Computed values

## hydroxylated anatase TiO2(001), with 4.7 terminal OH per nm², after adsorbing 1.6 HF per nm², 1.28 nm² cell
r2SCAN+rVV10 results
remark: a rebuilt layer, which a real surface needn't reach
mean atoms-in-molecules (AIM) charge by Bader partitioning for added H with O coordination number 1: 0.62 e
average H–O distance for added H with 1 bonded O neighbours: 0.967 Å